First-principles data

AlTi2O5 (space group No. 63) / r2SCANh / total magnetic moment per atom 0.00 μB/atom
Ti4SnSe8 (space group No. 166) / r2SCAN+rVV10 (remark: the magnetic order is undecided) / total magnetic moment per atom 0.15 μB/atom
Y5Pd2 (space group C2/c) / r²SCAN (remark: the magnetic order is undecided) / total magnetic moment per atom 0.05 μB/atom
FeAl6Ge2 (space group No. 189) / r²SCAN (remark: the magnetic order is undecided) / total magnetic moment per atom 0.00 μB/atom
CsK2Ho(PO4)2 (space group No. 164) / r²SCAN (remark: 4f moments left out) / total magnetic moment per atom 0.00 μB/atom
wurtzite GeC (space group P63mc) / r2SCAN+rVV10 / total magnetic moment per atom 0.00 μB/atom
Ba4O3 (space group No. 166) / r²SCAN / total magnetic moment per atom 0.00 μB/atom
hafnium germanate (space group No. 141) / HSE06 / total magnetic moment per atom 0.00 μB/atom
Ho3InN (space group Pm-3m) / r2SCAN+rVV10 (remark: 4f moments left out) / total magnetic moment per atom 0.00 μB/atom
Al5Se8 (space group No. 216) / r²SCAN / total magnetic moment per atom 0.00 μB/atom
TlSn3Te4 (space group No. 65) / r2SCAN+rVV10 / total magnetic moment per atom 0.00 μB/atom
LiBeAs (space group No. 129) / r2SCANh / total magnetic moment per atom 0.00 μB/atom
Zn2GeS4 (space group No. 82) / r2SCAN+rVV10 / total magnetic moment per atom 0.00 μB/atom
tetragonal scheelite BVO (space group No. 88) / r2SCANh / total magnetic moment per atom 0.00 μB/atom
Pt3Bi2S2 (space group I213) / PBEsol / total magnetic moment per atom 0.00 μB/atom
Hg2Cd2ZnTe5 (space group I-4m2) / r2SCAN+rVV10 / total magnetic moment per atom 0.00 μB/atom